Computed values

DFT (PBEsol) run on tetragonal Cu4AgCa (space group No. 119) finished: elastic constant C33 = 147.4 GPa, elastic constant C44 = 37.34 GPa, Poisson's ratio (Hill average) = 0.346, longitudinal speed of sound in a polycrystal = 4.487 km/s, transverse speed of sound in a polycrystal = 2.175 km/s, elastic Debye temperature = 297.6 K
r2SCAN meta-GGA run on (10-10)-oriented hexagonal InCuY surface (space group No. 189), 6.4 Å thin film finished: density of states within about 0.2 eV of the Fermi level = 1.018 states/eV per atom
BLYP+D3 run on tetragonal In2Se5 (space group No. 87) finished: hole mass (harmonic mean over directions) = 0.697 m_e
HSE06 hybrid DFT run on cubic Co4ZnMgS8 (space group No. 216) finished: calculated widest gap near the Fermi level = 1.835 eV, calculated gap between filled and empty levels = 1.835 eV
AM05 run on tetragonal Ga2CuAsSe2 (space group No. 119), bismuth-for-selenium substitution (BiSe), 1 out of 10 (remark: doubtful: the moment doesn't fit the electron count, so bands are partly filled on this k-mesh) finished: calculated gap between filled and empty levels = 0.000 eV
DFT-LDA run on (001)-oriented cubic NbGe surface (space group No. 198), 15.3 Å thin film finished: calculated band gap = 0.00 eV
r2SCAN meta-GGA run on (101)-oriented tetragonal Sc2Sb surface (space group No. 129), 3.7 Å thin film finished: calculated band gap = 0.00 eV
EV93 run on Rb3PtO4 (space group I4/mmm), neutral O vacancy, 32-atom cell finished: density of states within about 0.4 eV of the Fermi level = 0.773 states/eV per atom